## LaAu (Pm-3m), (110) surface plane
DFT-PBE results
work function: 2.8 eV

## MeSn(NMe2)2(NHiPr) at 100 °C
B3LYP-D3(BJ) saddle energies with OrbMol vibrations in transition-state theory results
log10 of the selectivity for oxide: 8.07

## Mg(HSeO3)2 (P21/c)
DFT-r2SCAN results
energy of formation: -1.3 eV/atom

## MgV2B5 (R-3m)
DFT-r2SCAN results
net moment: 0.0 μB/atom

## LiCaPt2Al2 (P-3m1)
r2SCAN+rVV10 results
density: 7.59 g/cm³
cohesive energy: 4.84 eV/atom
states at Fermi level: 0.354 per eV per atom

## EuNi2Ga3 (Cmcm)
DFT-r2SCAN results
density: 8.06 g/cm³
energy above competing phases: -46 meV/atom
cohesive energy: 3.89 eV/atom
states at Fermi level: 0.59 per eV per atom

## Hf3Si7 (Cmcm)
DFT-r2SCAN results
volume: 16 Å³/atom

## RaBaO2 (R-3m)
DFT-r2SCAN results
net moment: 0.0 μB/atom

## Cu2GaAl2 (P-3m1), (11-20) surface
DFT-r2SCAN results
surface energy: 0.9 J/m2

## Nb2O3Br4 (C2)
r2SCAN+rVV10 results
volume: 24 Å³/atom

## InAs: InAs with 4 As added, in charge state +1, structure 9d4eb1
DFT-r2SCAN results
energy from the start: -1.11 eV

## Be3Ga7AlI16 (P1)
DFT-HSE06 results
calculated band gap: 3.0 eV

## CsScMo2O8 (P-3m1)
DFT-HSE06 results
calculated band gap: 5.2 eV

## LiPdIn2 (Fm-3m)
r2SCAN+rVV10 results
density: 8.22 g/cm³
energy above competing phases: 2 meV/atom
cohesive energy: 3.36 eV/atom
states at Fermi level: 0.23 per eV per atom

## Y2Ru2I (P-6m2)
DFT-r2SCAN results
remark: the magnetic order is undecided
largest atomic moment: 0.52 μB
magnetisation: 0.10 T
size of the spin polarisation at Fermi level: 14 %
lead of parallel spins over the best other order: 1 meV per magnetic atom

## LiAuF6 (R-3)
r2SCAN+rVV10 results
volume: 12 Å³/atom